Simulation summary

| compound | case | theory | remark | energy cost of splitting off one atom as an isolated adatom [eV] |
|---|---|---|---|---|
| supported Re_6 cluster on a single layer of MoTe<sub>2</sub> | most stable structure located, not reacted with the substrate | r2SCAN+rVV10 | this method missed its lab check; an atom lies within the surface; includes the cost of raising sunken adatoms to the surface; rests on an intact structure that is metastable against reacting with the surface; the program warned about an electronic state | 2.21 |
| Mg4 adsorbed on clean wurtzite ZnO(10-10) | most stable structure located, not reacted with the substrate | r2SCAN+rVV10 | this method missed its lab check; a larger cell may hold a lower, longer shape; rests on an intact structure that is metastable against reacting with the surface; the flat form isn't level | -0.23 |
| cluster of 6 Mg atoms on the clean rutile TiO<sub>2</sub>(110) surface | most stable structure located, not reacted with the substrate | rev-vdW-DF2 | the same calculation in r2SCAN+rVV10 missed its lab check; a larger cell may hold a lower, longer shape; rests on an intact structure that is metastable against reacting with the surface; the program warned about an electronic state; depends on the slab's thickness | -0.75 |
| cluster of 4 Zn atoms on α-cristobalite SiO<sub>2</sub>(101) terminated by 2.4 OSi(CH3)3 and 2.4 OH groups per square nanometer | most stable structure located, not reacted with the substrate | DFT-PBEsol | the same calculation in r2SCAN+rVV10 missed its lab check; an atom lies within the surface; may include a change of the surface itself; includes the cost of raising sunken adatoms to the surface | 0.83 |
| Ni_6/β-Si<sub>3</sub>N<sub>4</sub>(10-10) with surface NH<sub>2</sub> and NH densities of 4.5 and 4.5 nm⁻², respectively | most stable structure located, not reacted with the substrate | r2SCAN+rVV10 | this method missed its lab check; may include a change of the surface itself; an atom lies within the surface; rests on an intact structure that is metastable against reacting with the surface | 1.63 |
| a 3-atom Sb cluster on Ru(0001), with a quarter layer of O in hcp hollows (2×2) | lowest form found, unreacted with the surface | DFT-PBEsol | the same calculation in r2SCAN+rVV10 missed its lab check; rests on an intact structure that is metastable against reacting with the surface | 0.14 |
| 6-atom gold nucleus on the clean InP(110) surface | most stable structure located, not reacted with the substrate | rev-vdW-DF2 | the same calculation in r2SCAN+rVV10 missed its lab check; may include a change of the surface itself; rests on an intact structure that is metastable against reacting with the surface; the flat form isn't level | 0.68 |
| 5-atom antimony nucleus on the clean ZrN(100) surface | most stable structure located, not reacted with the substrate | r2SCAN+rVV10 | this method missed its lab check; the program warned about an electronic state; the flat form isn't level | -0.26 |